First-principles data

With r2SCAN+rVV10, we obtain for the reaction C3H9OSi* + H2O → C3H10OSi + OH* at a full inhibitor layer of (dimethylamino)trimethylsilane (bound by SiMe3(NMe2) + H* → SiC3H9* + C2H7N; 3.9 per nm²) on amorphous Ta2O5 with 4.7×10¹⁴ OH/cm² (1.27 nm² cell) (remark: one patch of a glass that a learned potential made; the slab has a lower form) a r(O–Ta) for the bond formed, product structure of 1.90 Å.